Compound & Case & Method & Shortest nonbonded O···C distance between adsorbate O and surface C [angstrom] & Largest change in d(O–O) from the free to the adsorbed molecule [angstrom] \\
\hline
O$_{2}$ adsorbed on freestanding graphene & molecularly adsorbed at 0.77 per nm² & r²SCAN+rVV10 & 3.20 & 0.002 \\